Computed values

The (111) surface of NaLa2TaO6 (space group P21/c) was studied in r2SCAN meta-GGA, where its E<sub>surf</sub> equals 1.07 J/m2. Ca2Al3Sn (space group R-3m) was studied in r2SCAN meta-GGA, where its modulus of elasticity in shear equals 38 GPa and its Young's modulus equals 93 GPa. the (100) SnGe<sub>2</sub>O<sub>6</sub> surface (space group C2/c) was studied in r2SCAN meta-GGA, where its E<sub>surf</sub> equals 0.86 J/m2. Y<sub>2</sub>SiP (space group Cmcm) was studied in Boltzmann equation in r2SCAN, where its relative coherence contribution to the lattice thermal conductivity at 300 K (BTE, r2SCAN) equals 0.82 % and its mean fractional phonon linewidth at T = 300 K from r²SCAN Boltzmann transport calculations equals 0.83 %. Within r2SCAN+U with independent particles and r2SCAN+U's gap, where absorption reaches 1 per μm, CuNbO<sub>3</sub>F (space group P-1) (remark: by direct transitions alone, 0.09 eV above the indirect gap) is found to have an absorption onset (α = 1 μm⁻¹) of 2.63 eV. Within r2SCAN meta-GGA, ScNb<sub>2</sub>B<sub>6</sub> (space group P6/mmm) is found to have a modulus of elasticity in shear of 236 GPa and a Young's modulus of 546 GPa. Within HSE06 hybrid DFT, La<sub>4</sub>O<sub>4</sub>S<sub>3</sub> (space group Amm2) is found to have a phonon thermal conductivity along a at 300 K from the BTE with HSE06 force constants of 5.87 W m-1 K-1, a lattice thermal conductivity along the b axis at 300 K from the Boltzmann transport equation with HSE06 of 7.31 W m-1 K-1, a HSE06 lattice thermal conductivity κ<sub>lat</sub> in the c direction at 300 K from the phonon Boltzmann equation of 3.38 W m-1 K-1, a Λ at κ<sub>cum</sub>/κ<sub>L</sub> = 0.5 (HSE06 phonon BTE, 300 K) of 34.9 nm, an average lattice thermal conductivity without isotope scattering at 300 K from the Boltzmann transport equation using HSE06 of 5.53 W m-1 K-1 and a proportion of heat-carrying phonon scattering due to 4-phonon interactions at 300 K (Peierls-Boltzmann equation, HSE06 hybrid functional) of 4.3 %. Within r2SCAN+U, with HSE06's ε∞, Ba<sub>2</sub>AlV<sub>2</sub>F<sub>11</sub> (space group P3<sub>2</sub>) is found to have a static dielectric constant ε<sub>0</sub> of 9.5. MnCo<sub>6</sub>As<sub>4</sub> (space group P-6m2) was studied in r2SCAN meta-GGA (remark: the magnetic order is undecided), where its highest magnetic moment on any atom equals 4.18 μ_B, its magnetization equals 0.63 T, its magnitude of the spin polarization at the Fermi level equals 0.00 % and its energetic preference for ferromagnetism over the lowest-lying alternative ordering equals 2 meV per magnetic atom. Within r2SCAN+rVV10, the (11-1) ScB<sub>3</sub>O<sub>6</sub> surface (space group C2) is found to have an E<sub>surf</sub> of 0.90 J/m2. Within r2SCAN+U, MgMnCr4O8 (space group F-43m) is found to have a volumetric mass density of 4.66 g/cm³ and an E<sub>hull</sub> (compound itself excluded from the hull) of 2 meV atom⁻¹. the (10-11) Lu<sub>3</sub>AlO<sub>6</sub> surface (space group R-3) was studied in r2SCAN meta-GGA, where its E<sub>surf</sub> equals 1.58 J/m2. Within DFT (PBEsol), LiBa<sub>2</sub>Sn<sub>6</sub> (space group P-3m1) is found to have a volume per atom of 28.6 Å³/atom. Within r2SCAN+rVV10, Ti<sub>4</sub>CN (space group Imma) is found to have a theoretical bandgap of 0.00 eV. Ce<sub>5</sub>Ti<sub>2</sub>O<sub>12</sub> (space group C2/m) was studied in r2SCAN meta-GGA, where its volumetric mass density equals 6.03 g/cm³, its E<sub>hull</sub> (compound itself excluded from the hull) equals -6 meV atom⁻¹, its cohesive energy (E<sub>coh</sub>) equals 7.00 eV atom⁻¹ and its D(E<sub>F</sub>) equals 0.93 per eV per atom. the (10-10) β-Nb<sub>2</sub>N surface (space group P-31m) was studied in DFT (PBEsol), where its work function Φ equals 3.40 eV.